Calculated properties

r2SCAN meta-GGA run on Ca5Au2Ge (space group I4/mcm, tetragonal), gold-197 Mössbauer spectra finished: QS(Au) = -1.40 mm/s, Vzz(Au) = -12.9 ×10²¹ V/m², asymmetry parameter of the electric field gradient at Au = 0.38
r2SCAN meta-GGA run on Nb14WPt (space group Cmmm) finished: asymmetry parameter of the electric field gradient at W = 0.13, Vzz(Pt) = -6.48 ×10²¹ V/m², asymmetry parameter of the electric field gradient at Pt = 0.15
r2SCAN with HSE06 band edges run on powellite (CaMoO4), Nb_Mo, under the most favorable growth conditions for the defect (remark: further charges may be stable) finished: formation energy ΔEf with the Fermi level at the center of the bandgap = 0.77 eV
DD-RSH-CAM run on Pb2ZrTiO6 (space group R3m, rhombohedral), Sb_Ti (remark: this method failed its lab check on such levels) finished: (+/0) defect level below the bottom of the conduction band = 1.15 eV
r2SCAN with HSE06 band edges run on ZrO2 (space group P42/nmc), Nb on Zr's site, in the growth that favours it most finished: charge-state +1 formation energy (EF at the VB maximum) = -3.67 eV, charge-state 0 formation energy (EF at the VB maximum) = 0.57 eV, charge-state -1 formation energy (EF at the VB maximum) = 5.24 eV
r2SCAN meta-GGA run on Ni3PtCu (space group C2/m, monoclinic) finished: Vzz(Pt) = -5.13 ×10²¹ V/m², asymmetry parameter of the electric field gradient at Pt = 0.09
r2SCAN meta-GGA run on VFe4Ir (space group C2/m, monoclinic) finished: asymmetry parameter of the electric field gradient at V = 0.36, Vzz(Ir) = 3.80 ×10²¹ V/m², asymmetry parameter of the electric field gradient at Ir = 0.83
r2SCAN meta-GGA run on MgIrGa3 (space group P21/m, monoclinic), iridium-193 Mössbauer spectra finished: QS(Ir) = 3.62 mm/s, Vzz(Ir) = 22.5 ×10²¹ V/m², asymmetry parameter of the electric field gradient at Ir = 0.50
r2SCAN meta-GGA run on Na3Y3IrO8 (space group R-3m, rhombohedral) finished: Ir-projected spin moment magnitude from a calculation with spin-orbit coupling = 0.08 μB
r2SCAN with HSE06 band edges run on NASICON-type RbSn2(PO4)3, Sb_Sn, growth environment most conducive to this defect, lattice site 6c (0, 0, 0.34) finished: charge-state 0 formation energy (EF at the VB maximum) = 1.17 eV
r2SCAN meta-GGA run on Ca2Au6Zn3 (space group R-3c, rhombohedral) finished: Vzz(Au) = 16.7 ×10²¹ V/m², asymmetry parameter of the electric field gradient at Au = 0.69
r2SCAN+SOC run on V5W4Pd (space group P4/mmm, tetragonal) finished: magnetocrystalline anisotropy energy per unit volume = -0.65 MJ/m³, anisotropy energy E_ani = -0.29 meV per magnetic atom
r2SCAN+rVV10 run on Ba2RhZn (space group P63/mmc) finished: dNN(Rh–Zn) = 2.55 Å
r2SCAN meta-GGA run on PtAgAu (space group P3m1, trigonal) finished: abs(CQ) for Au = 16.6 MHz, highest-frequency Au NQR line = 8.30 MHz
HSE06+SOC run on ZrGeTe4 (space group Cmc21, orthorhombic) finished: intrinsic S at room temperature = -33 μV/K
GW (G₀W₀@r2SCAN) run on delafossite LaCuO2 (space group R-3m, rhombohedral) finished: calculated energy band gap = 4.20 eV
r2SCAN meta-GGA run on NiPd7 (space group Fm-3m, cubic) finished: bulk modulus B0 = 181 GPa
r2SCAN+rVV10 with HSE06 band edges run on C2/m BiSe2(100) on Pmc21 ScAlN2(110) [wurtzite (10-10)] finished: VBO (BiSe2 relative to ScAlN2) = 1.00 eV, CBO (BiSe2 relative to ScAlN2) = -2.51 eV
r2SCAN+SOC run on Ti3Fe4Ge2Si2 (space group Immm) finished: local orbital moment on Fe for spin quantisation along the a axis = 0.062 μB, local orbital moment on Si for spin quantisation along the a axis = -0.001 μB, μ_orb of Fe (spins ∥ c) = 0.057 μB, μ_orb of Si (spins ∥ c) = -0.003 μB
DD-RSH-CAM run on BaAgAs (space group P63/mmc), interstitial Ag (remark: further charges may be stable) finished: (+/-) defect level above the top of the valence band = 0.41 eV, (+/-) defect level below the bottom of the conduction band = 0.29 eV
r2SCAN meta-GGA run on a-Co85P15 (remark: a learned potential made the glass) finished: Young's modulus (Y) = 140.056 GPa
r2SCAN+SOC run on MnPd6Au (space group P4/mmm, tetragonal) finished: magnetocrystalline anisotropy energy per unit volume = -0.18 MJ/m³, anisotropy energy E_ani = -0.14 meV per magnetic atom
r2SCAN+SOC run on Hf3Fe2Pd (space group P4/mmm, tetragonal) finished: magnetocrystalline anisotropy energy per unit volume = 0.74 MJ/m³, anisotropy energy E_ani = 0.23 meV per magnetic atom
r2SCAN meta-GGA run on ScPd14Au (space group P4/mmm, tetragonal), gold-197 Mössbauer spectra finished: QS(Au) = 0.26 mm/s, Vzz(Au) = 2.43 ×10²¹ V/m², asymmetry parameter of the electric field gradient at Au = 0.00